Computed values

| Crystal | Space group | System | Method | Remark | Result |
|---|---|---|---|---|---|
| TiCl(ads) on Si-terminated TiSi2(111), C54 phase | - | - | r2SCAN+rVV10//rev-vdW-DF2 | the same calculation in rev-vdW-DF2 missed its lab check | formation energy (reference species: Ti(s), HCl(g), H2(g)) -2.52 eV |
| SiCl2N(CH3)2 adsorbate on NiSi2(111), Si-terminated | - | - | rev-vdW-DF2 | - | shortest silicon-silicon bond from adsorbate to surface 2.35 angstrom; C–N bond length in the adsorbate 1.46 angstrom; N–Si bond length in the adsorbate 1.71 angstrom; Si–Cl bond length in the adsorbate 2.08 angstrom |
| cubic CdTe (cadmium telluride) | F-43m | intrinsic-type stacking fault on the (111) plane, n-type, carrier concentration 2×10²⁰ cm⁻³ | PBEsol on r2SCAN geometries | not checked against measurements | fault energy per unit area 13.2 mJ/m² |
| tetragonal (P42/nmc) Hf0.5Zr0.5O2 with Mn on 6.25% of the cation sites and compensating vacancies on 3.12% of the O sites | - | stress-free, one quasi-random Hf15Zr15Mn2O62 cell | LDA | the same calculation in r2SCAN+rVV10 missed its lab check | average low-frequency dielectric constant at constant strain 39.0; smallest principal value of εr^S (static) 22.1; intermediate principal value of the clamped static dielectric tensor 41.7; maximum principal static dielectric constant, strain-clamped 53.2 |
| amorphous oxide with a metal composition of In:Ga:Zn = 2:1:1 | - | In atom (bonded to 4 O and 2 H; to 6 O without the defect; 2.07 Å from the defect) at an O vacancy holding two H (charge 0; as two H on metals; the missing O was bonded to 2 In and 2 Zn; nearest metals Zn at 2.0 Å, In at 2.1 Å, In at 2.2 Å, Zn at 2.5 Å and Zn at 3.4 Å) | HSE06 on r2SCAN geometries | such values missed their lab check, which had only other elements; a learned potential made the glass; the sign means little, as η is near 1 | ¹¹⁵In nuclear quadrupole coupling constant (C_Q) 312 MHz |
| NH2/Ru(0001) | - | - | optB88-vdW//rev-vdW-DF2 | the same calculation in rev-vdW-DF2 missed its lab check | E_form using NH3 gas and H2 gas as references -0.73 eV |
| beta-gallium oxide | - | As(O) defect, three-coordinate oxygen site (two Ga_tet neighbors), defect charge -1, As relaxed off-center, electron–phonon scattering not included, 1 × 10²⁰ defects per cm³ | HSE06 (partly with r2SCAN force constants) + T-matrix and Boltzmann transport | the same calculation in r2SCAN missed its lab check on dopants that give free carriers; the longest shear waves are probably too slow | mean rate of pure mass-difference scattering of phonons by defects at 1 THz 0.057 ns⁻¹ |
| polar o-HfO2 co-doped on the cation sublattice with Lu (6.25%) and Ta (6.25%) | - | σ = 0, Hf28Lu2Ta2O64 SQS (one configuration), homogeneous P reversal through P4_2/nmc | r²SCAN | the same calculation in r2SCAN+rVV10 missed its lab check; real films switch at far lower fields | homogeneous-switching coercive field from the path's steepest slope, forward 20.4 MV/cm; intrinsic coercive field from max. dE/dP along the path, backward switching 16.1 MV/cm |
| defect complex of Mg_Ga and H near the interface of amorphous HfO2 on amorphous InGa3Zn2O8 | - | z = 2.9 Å into amorphous InGa3Zn2O8, with z = 0 at interface 1 | r²SCAN | one site in one model; this method missed its lab check | length of the O-H bond, charge 0 0.977 angstrom; harmonic O-H stretch wavenumber, charge state 0 3506 cm-1; anharmonic ν(O-H), q = 0 3285 cm-1; harmonic O-D bond-stretching wavenumber, charge state q = 0 2552 cm-1; anharmonic fundamental O–²H stretch wavenumber, charge state 0 2435 cm-1 |
| pair of neutral H and Mg atoms in vacuum | - | lowest state found, V(r)/(Z_1Z_2e²/4πε_0r) | scalar-relativistic r2SCAN | not checked against measurements | screening function at an interatomic distance of 0.25 Å 0.289; screening function at an interatomic distance of 0.3 Å 0.234; screening function at an interatomic distance of 0.35 Å 0.194; screening function at an interatomic distance of 0.4 Å 0.165; screening function at an interatomic distance of 0.45 Å 0.143; screening function at an interatomic distance of 0.5 Å 0.126 |
| polar Pca2₁ phase of Hf0.5Zr0.5O2 with 6.25 cat.% Sc and compensating vacancies on 1.56% of O sites | - | (001) film, +2% biaxial strain, Hf15Zr15Sc2O63 SQS cell, homogeneous polarization switching via Pbcm with O crossing the cation planes | r2SCAN+rVV10 | - | mean displacement of the anion sublattice relative to the cation sublattice 0.729 angstrom; average dynamical charge per anion along the switching path -2.08 e |
| an interstitial O2 molecule in amorphous In-Zn oxide (In:Zn = 1:3) | - | at a site beside a void where it rests at charge 0 as a triplet O2 molecule, with O bonded to no metal, and O bonded to Zn at 2.27 Å | HSE06 | a learned potential made the glass; not checked against measurements, and a related check on crystals missed; one site in one model; includes a lasting rearrangement of the glass | effective U of the defect 0.75 eV |